Computed values

PBEsol run on monoclinic Li2MnO3, V_Mn^{0}, 36-atom simulation cell, with respect to the elemental phases finished: defect formation enthalpy ΔHf = 8.0 eV
PBE run on Mo2RuIrO8 (Cmmm), neutral Mo vacancy, 24-atom cell, from the pure elements finished: defect formation enthalpy ΔHf = 3.6 eV
PBEsol run on ordered In0.4Al0.6As0.8Sb0.2 (R3m), V_In^{0} (next to 3 As and 1 Sb), 30-atom simulation cell, with respect to the elemental phases finished: defect formation enthalpy ΔHf = 3.0 eV
MACE-MPA-0 (machine-learned potential) run on Sr2Pt5Cd5 intermetallic (Amm2), V_Cd^{0} (next to 2 Cd and 6 Pt), 36-atom simulation cell, with respect to the elemental phases finished: defect formation enthalpy ΔHf = 0.9 eV
MACE-MPA-0 (machine-learned potential) run on Be4ReGa intermetallic (F-43m), V_Ga^{0}, 24-atom simulation cell, with respect to the elemental phases finished: defect formation enthalpy ΔHf = 2.5 eV
PBEsol run on GeSi5C6 (P3m1), neutral Si vacancy (site 3 of 5), 48-atom cell, from the pure elements finished: defect formation enthalpy ΔHf = 7.3 eV
PET-OMat-S (machine-learned potential) run on Al4N3P (Pm), neutral Al vacancy (site 1 of 4), under +1.5% of biaxial strain in the (001) plane (on the ordered crystal's own axes), 32-atom cell, from the pure elements finished: defect formation enthalpy ΔHf = 2.8 eV
LDA run on copper gallium sulfide (Pmn2_1), V_S^{0} (next to 1 Cu and 3 Ga), 32-atom simulation cell, with respect to the elemental phases (remark: doubtful: it includes the strain energy of another functional's geometry) finished: defect formation enthalpy ΔHf = 3.1 eV
SCAN run on CaB6 (Pm-3m), neutral B vacancy, 56-atom cell, B-rich (remark: doubtful: it includes the strain energy of another functional's geometry) finished: defect formation enthalpy ΔHf = 4.8 eV
MACE-MPA-0 (machine-learned potential) run on tetragonal strontium titanate (I4/mcm), V_O^{0} (6-fold site), 40-atom simulation cell, with respect to the elemental phases finished: defect formation enthalpy ΔHf = 4.8 eV
PET-OMat-S (machine-learned potential) run on K3BaSe2Cl (P4/mmm), neutral Se-on-Cl antisite, 28-atom cell, from the pure elements finished: defect formation enthalpy ΔHf = 2.4 eV
r2SCAN run on half-Heusler yttrium platinum bismuthide, Pt_Y^{0}, 24-atom simulation cell, with respect to the elemental phases finished: defect formation enthalpy ΔHf = 4.9 eV
PBE run on ordered Sc0.25In0.25Ga0.25Al0.25N (P2/m), In_Al^{0}, 32-atom simulation cell, with respect to the elemental phases (remark: doubtful: it includes the strain energy of another functional's geometry) finished: defect formation enthalpy ΔHf = 4.0 eV
r2SCAN run on LuSH (P4/nmm), neutral H vacancy, 24-atom cell, from the pure elements finished: defect formation enthalpy ΔHf = 1.3 eV
PET-MAD-S 1.6 (machine-learned potential) run on PdSeS (P2_1/c), Se_S^{0}, 24-atom simulation cell, with respect to the elemental phases (remark: doubtful: it relaxed to a cell whose proportions differ from the given one's by over 8%) finished: defect formation enthalpy ΔHf = 0.1 eV
LAK run on ordered ScGa0.5Al0.5O3 (R3), V_Al^{0}, 40-atom simulation cell, with respect to the elemental phases (remark: doubtful: it includes the strain energy of another functional's geometry) finished: defect formation enthalpy ΔHf = 13.3 eV
PBE run on HfZrSi2O8 (I-4m2), neutral O vacancy (site 1 of 2), 36-atom cell, from the pure elements (remark: doubtful) finished: defect formation enthalpy ΔHf = 5.5 eV
PBEsol run on cobalt platinum nickel silicide (CoPt2NiSi4) (Pm), Co_Pt^{0} (next to 2 Co, 2 Pt and 6 Si), 32-atom simulation cell, with respect to the elemental phases finished: defect formation enthalpy ΔHf = 0.4 eV
PET-OMat-S (machine-learned potential) run on WSiC2 (P6_3mc), Si_C^{0} (4-fold site), 32-atom simulation cell, with respect to the elemental phases finished: defect formation enthalpy ΔHf = 1.1 eV
PBE+D3(BJ) run on Se (P3121), neutral Se vacancy, 27-atom cell, from the pure elements finished: defect formation enthalpy ΔHf = 1.3 eV
SevenNet-0 (machine-learned potential) run on SnSi5Ge6 (P3m1), V_Ge^{0} (site 1 of 6), 36-atom simulation cell, with respect to the elemental phases finished: defect formation enthalpy ΔHf = 1.8 eV
PBE run on GaAl2BAs4 (Pm), V_As^{0} (site 2 of 4), 32-atom simulation cell, with respect to the elemental phases finished: defect formation enthalpy ΔHf = 3.2 eV
PET-MAD-S 1.6 (machine-learned potential) run on hafnium nitride (Hf8N5) (P-4m2), V_Hf^{0} (site 4 of 4), 26-atom supercell, N-rich conditions finished: defect formation enthalpy ΔHf = 1.1 eV
PET-OMAD-S (machine-learned potential) run on W2Se3Te (P3m1), neutral Se vacancy (site 2 of 3), 24-atom cell, from the pure elements (remark: doubtful: it includes the strain energy of another functional's geometry) finished: defect formation enthalpy ΔHf = 3.3 eV
PBE run on ZrGeTe4 (Cmc21), neutral Ge-on-Zr antisite, 36-atom cell, from the pure elements finished: defect formation enthalpy ΔHf = 3.6 eV
MACE-MPA-0 (machine-learned potential) run on magnesium cyanamide (R-3m), O_i^{0}, 32-atom simulation cell, with respect to the elemental phases finished: defect formation enthalpy ΔHf = 1.0 eV
TPSS run on ordered Sc0.8Al0.2N (C2/m), V_Sc^{0} (site 1 of 2), 30-atom simulation cell, with respect to the elemental phases (remark: doubtful: it includes the strain energy of another functional's geometry) finished: defect formation enthalpy ΔHf = 9.4 eV
r2SCAN+D3(BJ) run on GaAl4P5 (Cm), neutral P vacancy (site 2 of 5), 30-atom cell, from the pure elements (remark: doubtful: it includes the strain energy of another functional's geometry) finished: defect formation enthalpy ΔHf = 4.3 eV
PBEsol run on lead tin sulfide (Pb2SnS3) (P-3m1), V_Sn^{0}, 24-atom simulation cell, with respect to the elemental phases finished: defect formation enthalpy ΔHf = 1.7 eV
SevenNet-l3i5+D3(BJ) (machine-learned potential) run on ordered In0.5Ga0.5S0.5Se0.5 (P-6m2), V_S^{0}, 32-atom simulation cell, with respect to the elemental phases finished: defect formation enthalpy ΔHf = 2.5 eV
r2SCAN run on ordered Hg0.5Cd0.5S (Cm), V_Hg^{0} (site 2 of 3), 36-atom simulation cell, with respect to the elemental phases (remark: doubtful: it includes the strain energy of another functional's geometry) finished: defect formation enthalpy ΔHf = 3.1 eV
LDA run on tungsten carbide (R3m), C_i^{0}, 28-atom supercell, C-rich conditions (remark: doubtful: it includes the strain energy of another functional's geometry) finished: defect formation enthalpy ΔHf = 4.0 eV